r2SCAN+U gives Ba2Co2O5 in Cc a maximum local magnetic moment of 2.66 μB, a saturation magnetization of 0.00 T and a FM stabilisation energy against the most favourable competing order of -177.2 meV per magnetic atom.
r2SCAN+rVV10 gives NbRb2Cl6 in I4/mmm, No. 139 (remark: the magnetic order is undecided) a maximum local magnetic moment of 0.62 μB and a saturation magnetization of 0.00 T.
r2SCAN gives Co5Hf in P63mc, No. 186 a maximum local magnetic moment of 1.85 μB, a saturation magnetization of 1.19 T, an absolute value of the spin polarization at EF of 55 % and a FM stabilisation energy against the most favourable competing order of 91 meV per magnetic atom.
PBE predicts that CeCoIn5 in P4/mmm has a maximum local magnetic moment of 0.74 μB, a saturation magnetization of 0.06 T, an absolute value of the spin polarization at EF of 47 % and a FM stabilisation energy against the most favourable competing order of 8 meV per magnetic atom.